DFT results

Crystal, Space group, System, Method, Result
Zn₂MnLa, P4/mmm, uniaxial strain ∥ [100]: -3%, PBEsol, "density of states within about 0.2 eV of the Fermi level 0.781 states/eV per atom; spin polarisation near the Fermi level -10.26 %; largest spin moment on one atom 3.305 μB; energy relative to the unstrained cell 1.339 meV/atom; uniaxial stress, positive in tension -0.861 GPa"
PtPdSi2, Pmn21, +2.25% shear strain between [001] and [100], PBE, density of states within about 0.2 eV of the Fermi level 0.233 states/eV per atom
AlNi₂W, Fm3̄m, constrained to the TiNi₂Al lattice, revPBE, density of states within about 0.2 eV of the Fermi level 0.660 states/eV per atom; mean Fermi velocity 3.850 10⁵ m/s; largest spin moment on one atom 0.000 μB
anti-NiAs-type niobium nitride, -, "uniaxial strain ∥ [0001]: +2%, transverse dimensions constant", PBE, "density of states within about 0.2 eV of the Fermi level 0.202 states/eV per atom; mean Fermi velocity 4.121 10⁵ m/s; energy relative to the unstrained cell 7.750 meV/atom; uniaxial stress, positive in tension 11.77 GPa"